When Rb2Au2I3Cl3 [P1] is calculated with DFT-r2SCAN, the average Cl nearest-neighbor distance is 2.326 Å.
We ran DFT-r2SCAN on Cs2SiCl3F3 [Fmm2] and found that its average Cl nearest-neighbor distance is 2.262 Å.